Calculated properties

DFT (r2SCAN) predicts that a Zn atom (bonded to 4 O; 3.65 Å from the defect) at interstitial H (charge +1; as a hydroxyl; nearest metals Zn at 2.4 Å, Zn at 2.4 Å, Zn at 2.5 Å, Zn at 2.6 Å and Zn at 2.8 Å) in amorphous Ga-Zn mixed oxide with a molar Ga-to-Zn ratio of 1:5 (remark: not checked against measurements; a learned potential made the glass; includes a lasting rearrangement of the glass; without the cell's charged background, about 0.2 eV higher per unit of positive charge; with the core hole its sign may differ) has an initial-state ΔBE(Zn 1s) vs. the Zn mean in the defect-free film of 0.00 eV and an initial-state contribution to the Zn 1s binding energy shift, referenced to the same atom with no defect present of 0.01 eV. HSE06 on r2SCAN geometries gives a Ga atom (bonded to 5 O; to 6 O without the defect; 2.31 Å from the defect) at an O vacancy holding two H (charge 0; as two H on metals; the missing O was bonded to 1 In, 1 Ga and 2 Zn; nearest metals Zn at 1.9 Å, Zn at 2.0 Å, In at 2.2 Å, Ga at 2.3 Å and Ga at 3.6 Å) in amorphous oxide with a metal composition of In:Ga:Zn = 1:4:1 (remark: such values missed their lab check; a learned potential made the glass; includes a lasting rearrangement of the glass) a ⁷¹Ga quadrupole coupling constant (C_Q) of -9.5 MHz. rev-vdW-DF2 predicts that the band of the Zr-O stretch of OH bonded to Zr (one mode per cell) at the reacting site after the step Zr-O-H* + Hf(NMe2)4 → Zr-O-Hf(NMe2)3* + HNMe2 (earlier: ZrCl4 binds at O-H and loses Cl as HCl, then H2O replaces the grafted group's Cl with OH, releasing HCl (three times)) on α-cristobalite SiO2(101) surface with 4.9 single silanol groups per nm² (1.6 nm² surface cell) (remark: the product may have lower forms) has a d_avg of the bonds involved in the stretching mode of 2.009 angstrom. r2SCAN ΔSCF on HSE06 geometries gives an O atom (bonded to 3 Al at 1.83 to 2.06 Å and 1 Sn at 2.18 Å; bonded to the added Sn; 2.0 Å into the amorphous Al2O3 from the interface) at Sn on Ga's site with added H (charge +2; 0.6 Å into the amorphous InGa3Zn2O8 from the interface) in a stack of amorphous InGa3Zn2O8 with an amorphous Al2O3 overlayer (remark: atoms' shifts narrowly missed their lab check; one small model of the interface; includes a wider rearrangement of the stack; an unsure alignment) a XPS binding-energy shift of O 1s from the same atom's defect-free value of 0.68 eV. ωB97X-D3(BJ) gives InH(CH3)2 + SiH4 → InH2(CH3) + SiH3CH3 (gas-phase ligand exchange) an In-H distance (new bond, first product) of 1.73 angstrom, a Mayer's bond order for the new indium-hydrogen bond in the first-listed product of 0.94, a Hirshfeld partial charge on the In atom of the first product of 0.50 e, a Si-C bond length in the second product (bond formed by the reaction) of 1.87 angstrom, a Mayer bond order (MBO) of the newly formed Si–C bond in the second product of 1.10 and a Hirshfeld charge on Si in the second product of 0.31 e. DD-PBE0 on HSE06 geometries gives W on Ga's site in beta-Ga2O3 [C2/m] (charge +1, spin 1, on the Ga site with 6 O at a mean 2.00 Å, about C1 symmetry, nucleus: O with 2 Ga at 1.84 to 1.95 Å and 1 W at 2.04 Å, 2.04 Å from the atom with the most spin) an a_iso(¹⁷O) of -1.74 MHz, a ¹⁷O anisotropic HFCC A_aniso (A∥ = A_iso + 2A_aniso) of -3.82 MHz, a ¹⁷O C_Q of 4.89 MHz and a Voronoi atomic spin population ρ of 0.102 electrons. HISS predicts that a substitutional germanium dopant next to an interstitial hydrogen atom in diamond (carbon) (net magnetization 0 μB (q = +1), 1 μB (q = 0)) (remark: it has rearranged away from the named sites; the pair isn't bound at some charges) has a generalised configuration coordinate offset ΔQ between the +1 and 0 charge states of 0.80 amu^½ Å and a maximum ionic displacement between the +1 and 0 charge states of 0.38 angstrom. DFT-PBEsol predicts that the open step (edge ∥ [11-2]) on the (111) surface (N termination) of titanium mononitride (TiN) [Fm-3m] (unreconstructed single-layer step, (7 11 9) vicinal, 13.4 Å terraces, second-lowest-energy PBEsol edge termination at midway chemical potentials, least-coordinated atom N with 2 neighbours, stoichiometric) (remark: may include a rearrangement that the flat terrace's cell can't make) has a step relaxation energy per period (unrelaxed minus relaxed) of -824 meV. ωB97X-V predicts that the product complex (PC) for the ligand exchange WOF4(g) + In(CH3)3(g) → WO(CH3)F3(g) + In(CH3)2F(g) (singlet spin state) has an interatomic distance R(W-F) for the bond cleaved during the reaction of 2.16 angstrom, a Mayer bond order of the reaction's scissile W–F bond of 0.38, an interatomic distance R(In-C) for the bond cleaved during the reaction of 4.90 angstrom, a Mayer bond order of the reaction's scissile In–C bond of 0.00, a tungsten–carbon distance for the bond that the reaction forms of 2.11 angstrom and a Mayer bond order (MBO) of the W–C bond created during the reaction of 1.08. PBEsol on rescaled RPBE geometries predicts that an interstitial bromine atom in nickel (Ni) [Fm-3m] (FM, alternative low-energy site, Br with 7 Ni neighbors, 1.52 Å from the closest perfect-lattice Ni position) (remark: not checked against measurements; the small cell strains the interstitial, raising its energy) has a ΔE above RPBE's most stable configuration (Br with 6 nearest-neighbour Ni, host Ni off its lattice sites), no ZPE of 0.05 eV. hybrid DFT (HSE06) predicts that a tungsten substitutional on aluminum in aluminum nitride (AlN) (charge +2, spin 1/2, about Cs symmetry, nucleus: Al with 4 N at 1.85 to 1.99 Å, 3.05 Å from the atom with the most spin, mean of 2 alike) has a ²⁷Al quadrupolar coupling constant of 12.1 MHz, an asymmetry parameter η of 0.39, a Voronoi atomic spin population ρ of 0.003 electrons, a local s-channel spin population (PAW-sphere projection) of 0.001 electrons and a p contribution to the site's PAW-sphere spin magnetisation of 0.001 electrons. rev-vdW-DF2 gives CH3CHOH adsorbed on Ru(0001) precovered with 9.8 O per nm² (1.02 nm² cell) a Bader charge on the adsorbate (net) of -0.05 e, a ΔΦ (after minus before adsorption) of -0.67 eV and a highest adsorbate normal-mode frequency (harmonic approximation) of 3514 cm^-1.